Computed values

When Ho5InTe4 [I4/m] is calculated with r2SCAN+rVV10, the density is 8.40 g/cm³, the energy above competing phases is -4 meV/atom and the states at Fermi level is 0.35 per eV per atom.
When monoclinic Hg8Cd7PdO16 [C2/m] (no spin) is calculated with HSE06, the calculated band gap is 2.0 eV.